Calculated properties

* silicon(IV) oxide (I-4, tetragonal), ε<sub>biax</sub> = +1.5% in the (110) plane, all other strains zero: DFT (PBE) energy relative to the unstrained cell 0.912 meV/atom, mean in-plane stress, positive in tension 0.930 GPa
* Co<sub>3</sub>Pd (C2/m, monoclinic), ε<sub>biax</sub> = +1.5% in the (001) plane, all other strains zero: MACE-MPA-0 (machine-learned potential) energy relative to the unstrained cell 6.872 meV/atom, mean in-plane stress, positive in tension 5.762 GPa
* CHfN<sub>2</sub>Ti<sub>2</sub> (P3m1, trigonal), (0001) in-plane biaxial strain of -1.2%: PET-OMat-S (machine-learned potential) energy relative to the unstrained cell 5.006 meV/atom, mean in-plane stress, positive in tension -6.271 GPa
* Co<sub>3</sub>IrRh<sub>2</sub> (Cm, monoclinic), under +4.5% shear between [010] and [001]: PET-OMat-S (machine-learned potential) energy relative to the unstrained cell 8.570 meV/atom, shear stress 4.789 GPa
* γ-P3N5 (Imm2), -3.6% uniaxial strain along [001]: DFT (PBEsol) energy relative to the unstrained cell 7.445 meV/atom, uniaxial stress, positive in tension -7.063 GPa
* arsenic sulfoiodide (Pnma, orthorhombic), (001) in-plane biaxial strain of -2%: rev-vdW-DF2 energy relative to the unstrained cell 3.702 meV/atom, mean in-plane stress, positive in tension -1.099 GPa
* YLuSi2O7 (C2), +1.6% biaxial strain in the (001) plane: PET-OMAD-S (machine-learned potential) energy relative to the unstrained cell 3.661 meV/atom, mean in-plane stress, positive in tension 2.861 GPa
* Fe<sub>2</sub>Y (P6<sub>3</sub>/mmc, hexagonal), (0001) in-plane biaxial strain of +2.25%: SevenNet-l3i5 (machine-learned potential) energy relative to the unstrained cell 6.829 meV/atom, mean in-plane stress, positive in tension 3.015 GPa
* MgZnO2 (Pmn21), +1% biaxial strain in the (001) plane: DFT (PBEsol) energy relative to the unstrained cell 0.896 meV/atom, mean in-plane stress, positive in tension 1.290 GPa
* MgZn3S4 (P3m1), +1.5% biaxial strain in the (0001) plane: r2SCAN+D3(BJ) energy relative to the unstrained cell 4.051 meV/atom, mean in-plane stress, positive in tension 2.123 GPa
* gallium sesquioxide (Pbcn, orthorhombic), (001) in-plane biaxial strain of +2.4%: SevenNet-0 (machine-learned potential) energy relative to the unstrained cell 11.84 meV/atom, mean in-plane stress, positive in tension 7.718 GPa
* Ba2CaMoO6 (Fm-3m), -3% biaxial strain in the (001) plane: SCAN energy relative to the unstrained cell 26.41 meV/atom, mean in-plane stress, positive in tension -9.732 GPa
* ordered In<sub>0.5</sub>Ga<sub>0.5</sub>AlO<sub>3</sub> (Cm, monoclinic), ε<sub>biax</sub> = -3% in the (010) plane, all other strains zero: DFT (PBEsol) energy relative to the unstrained cell 24.70 meV/atom, mean in-plane stress, positive in tension -12.75 GPa
* Br<sub>4</sub>TlY (Cmmm, orthorhombic), uniaxial strain ε = +1.5% along [001]: PET-OMAD-S (machine-learned potential) energy relative to the unstrained cell 0.643 meV/atom, uniaxial stress, positive in tension 0.365 GPa
* macedonite (lead(II) titanate), (110) in-plane biaxial strain of -0.8%: PET-MAD-S 1.6 (machine-learned potential) energy relative to the unstrained cell 0.954 meV/atom, mean in-plane stress, positive in tension -1.484 GPa
* ordered Sn<sub>0.25</sub>Si<sub>0.75</sub> (R3m, rhombohedral), uniaxial strain ε = +1.5% along [0001]: GFN1-xTB (tight binding) energy relative to the unstrained cell 1.991 meV/atom, uniaxial stress, positive in tension 1.707 GPa
* 3R-gallium monoselenide, (0001) in-plane biaxial strain of -1%: DFT-LDA energy relative to the unstrained cell 1.875 meV/atom, mean in-plane stress, positive in tension -1.281 GPa
* RhPtAl2 (P4/mmm), -1.5% biaxial strain in the (001) plane: PET-MAD-S 1.6 (machine-learned potential) energy relative to the unstrained cell 3.042 meV/atom, mean in-plane stress, positive in tension -1.659 GPa
* 6H-carborundum (P6<sub>3</sub>mc, hexagonal), ε<sub>biax</sub> = +2.4% in the (11-20) plane, all other strains zero: DFT (PBEsol) (remark: doubtful) energy relative to the unstrained cell 20.43 meV/atom
* ordered W<sub>0.5</sub>Mo<sub>0.5</sub>S<sub>2</sub> (P-6m2, hexagonal), (0001) in-plane biaxial strain of -1%: PBE+D3(BJ) energy relative to the unstrained cell 3.488 meV/atom, mean in-plane stress, positive in tension -3.050 GPa
* spinel Ni<sub>2</sub>O<sub>4</sub>Zn, ε<sub>biax</sub> = +3.6% in the (111) plane, all other strains zero: MACE-MPA-0 (machine-learned potential) energy relative to the unstrained cell 29.90 meV/atom, mean in-plane stress, positive in tension 12.43 GPa
* TaNbAsP (Cm), -0.75% biaxial strain in the (010) plane: SevenNet-l3i5 (machine-learned potential) energy relative to the unstrained cell 1.511 meV/atom, mean in-plane stress, positive in tension -1.911 GPa
* ordered SnS<sub>1.75</sub>Se<sub>0.25</sub> (R3m, rhombohedral), uniaxial strain ε = -0.75% along [1-100]: DFT (PBE) energy relative to the unstrained cell 0.294 meV/atom, uniaxial stress, positive in tension -0.464 GPa
* ordered Ga<sub>0.5</sub>Al<sub>0.5</sub>As (P3m1, trigonal), (0001) in-plane biaxial strain of -0.8%: DFT (PBEsol) energy relative to the unstrained cell 1.556 meV/atom, mean in-plane stress, positive in tension -1.337 GPa
* C<sub>3</sub>HfN<sub>6</sub>Sr (R3, rhombohedral), under +1.5% shear between [0001] and [1-100]: PET-OMAD-S (machine-learned potential) energy relative to the unstrained cell 0.260 meV/atom, shear stress 0.354 GPa
* Ga3PAs2 (Cm), +2% uniaxial strain along [010], other dimensions held: DFT (PBE) energy relative to the unstrained cell 3.583 meV/atom, uniaxial stress, positive in tension 2.474 GPa
* ilmenite-type ZnSiO3 (R-3), +1.5% uniaxial strain along [1-100]: rigid-ion Morse (force field) energy relative to the unstrained cell 1.238 meV/atom, uniaxial stress, positive in tension 2.897 GPa
* aluminum(III) oxide (R-3, rhombohedral), under +4.5% shear between [1-100] and [0001]: RPBE energy relative to the unstrained cell 5.238 meV/atom, shear stress 3.922 GPa
* alpha-trigermanium tetranitride, (11-20) in-plane biaxial strain of +1.5%: DFT (PBEsol) (remark: doubtful) energy relative to the unstrained cell 5.581 meV/atom
* Ag<sub>3</sub>Cu<sub>3</sub>Sn<sub>2</sub> (Pmm2, orthorhombic), (001) in-plane biaxial strain of -1%: DFT (r2SCAN) (remark: doubtful) energy relative to the unstrained cell 1.004 meV/atom
* layered alpha-lithium aluminium oxide, (0001) in-plane biaxial strain of -2.4%: rSCAN energy relative to the unstrained cell 17.02 meV/atom, mean in-plane stress, positive in tension -14.44 GPa
* NbW<sub>2</sub> (Fmmm, orthorhombic), (001) in-plane biaxial strain of +0.8%: MACE-MPA-0 (machine-learned potential) energy relative to the unstrained cell 3.000 meV/atom, mean in-plane stress, positive in tension 3.526 GPa